When ordered In₀.₂₅Ga₀.₇₅Te₀.₂₅Se₀.₇₅ (space group P3m1) (biaxial ε∥ = -0.8%, (0001) plane) is calculated with PBE0@PBE, the calculated energy gap is 1.8 eV.
We ran PBE0 on BaPbTi₂O₆ (space group I4mm) and found that its calculated energy gap is 4.5 eV.
When HfGeO4 (space group Pmmn) (on the lattice of HfZrO4) is calculated with AM05, the calculated energy gap is 0.3 eV.
When Mn₂AgAl (space group P4/mmm) (magnetic ordering: ferromagnetic) is calculated with LDA, the calculated energy gap is 0.0 eV.
When ZnPbS₂ (space group P4mm) is calculated with LDA, the calculated energy gap is 0.0 eV.
When MgTe₃ (space group P-42₁m) (biaxial ε∥ = -2%, (001) plane) is calculated with PBE, the calculated energy gap is 0.4 eV.
We ran optB88-vdW on Rb₄CrS₄ (space group P-43m) and found that its calculated energy gap is 0.6 eV.
We ran LDA (VWN) on ordered W₀.₂₅Mo₀.₇₅S₁.₇₅Se₀.₂₅ (space group P3m1) (biaxial ε∥ = -1%, (0001) plane) and found that its calculated energy gap is 0.5 eV.